r2SCAN+rVV10 run on 180° DW on (110) in o-ZrO2 (Pca21), with the tetragonal pattern kept and the polar layers shifted by half a cell (remark: not checked against measurements) finished: domain wall energy per unit area = 333.6 mJ/m², barrier to translate the whole wall by one step with each O remaining in its original cation tetrahedron = 12.2 mJ/m², threshold field Eth for barrierless rigid DW displacement at 0 K, O ions remaining in their cation tetrahedra = 0.77 MV/cm, polarization jump across the domain wall, O kept within its cation tetrahedron = 107.4 μC cm⁻², expansion perpendicular to the domain wall = 6 pm